At the PBEsol level, a neutral manganese monovacancy (V_Mn) in AlB2-type MnB2 (P6/mmm) (24-atom host supercell, B-rich regime) (remark: doubtful: it includes the strain energy of another functional's geometry) shows a defect formation energy of 0.77 eV.
According to PET-OMAD-S (machine-learned potential), B2 ScCu (Pm-3m) has a bulk modulus B0 of 90 GPa.
At the PET-OMat-S (machine-learned potential) level, Hf2ZrCN2 (I4mm) shows a bulk modulus B0 of 241 GPa.
At the PBEsol level, the (001) surface plane of rock-salt InN (Fm-3m) (film thickness 4.7 Å) shows an electron work function of 4.30 eV.
At the PBEsol level, a neutral silicon monovacancy (V_Si) in NdRh2Si2 (neodymium rhodium silicide) (I4/mmm) (25-atom host supercell) shows a density of states within about 0.4 eV of the Fermi energy of 0.471 states/eV per atom.
According to PBEsol, InGaS3 (indium gallium sulfide) (R3c) has an a of 6.362 Å, a c lattice constant of 17.03 Å, a mass per unit volume of 4.685 g/cc, an avg. NN distance rNN of 2.433 Å and an average distance from In to its 6 nearest neighbors of 2.605 Å.
At the PBE level, Co2NiRuSi8 (Pmm2) shows an E_f of -0.40 eV/atom.
Experimentally, Mo (Im-3m) has a band gap of 0 eV (a metal, no gap). According to PBE+rVV10L, Mo (Im-3m) has a calculated electronic band gap of 0.00 eV.
According to HSE06, the (001) surface plane of Na2CuInP2 (sodium copper indium phosphide) (P-4m2) (film thickness 21.3 Å) has a calculated smallest direct gap of 0.798 eV.
At the PBE level, the (001) surface of PtPd2 (I4/mmm) (17.8 Å film) shows an electron work function of 5.04 eV.
At the r²SCAN+rVV10 level, the (100) surface of Ga2Al3Sb5 (C2) (14.6 Å film) shows a calculated electronic band gap of 0.41 eV.
According to PET-MAD-S 1.6 (machine-learned potential), the (100) surface plane of ZrTiGeSi3 (C2) (film thickness 6.5 Å) has a surface energy σ of 1.59 J m⁻².